| compound | space group | method | result |
|---|---|---|---|
| La5Bi2O12 | No. 12 | DFT-r2SCAN | bulk modulus B_0 121 GPa |
| Tb4Si2O7S3 | No. 141 | DFT-r2SCAN | electric field gradient V_zz at Si 2.69 ×10²¹ V/m²; η_Q(Si) 0.99 |
| C24H30O18P6Tb2 | No. 2 | r²SCAN+rVV10 | m_e* 3.20 mₑ |
| Y4RhPd3 | No. 25 | DFT-r2SCAN | worst-axis ρ_0λ 30.8 ×10⁻¹⁶ Ω m² |
| CaCuGe2O6 | No. 15 | DFT-r2SCAN | 2p orbital population per O atom (occupied states) 5.1; centre of gravity of the occupied O 2p states with respect to the top of the valence band -4.06 eV |
| Y5Sn11 | No. 71 | DFT-r2SCAN | theoretical E_g 0.0 eV |
| V4CAs2N | P-3m1 | DFT-r2SCAN | 3d orbital population per V atom (occupied states) 3.8; centroid of the occupied V 3d PDOS (E_F = 0) -2.77 eV; 2p orbital population per C atom (occupied states) 3.3; centroid of the occupied C 2p PDOS (E_F = 0) -4.51 eV; 4s orbital population per As atom (occupied states) 1.6; centroid of the occupied As 4s PDOS (E_F = 0) -11.97 eV |
| Na3ScBr6 | No. 163 | r²SCAN+rVV10 | energy separation between the two highest valence bands 0.00 eV |